First-principles data

| Compound | Space group | Theory | Mean Bader basin volume (Ce) [Å³] | Mean Bader basin volume (O) [Å³] | Mean Bader basin volume (N) [Å³] |
|---|---|---|---|---|---|
| Ce6O5N | C2/m | r2SCAN meta-GGA | 19.3 | 12.2 | 13.9 |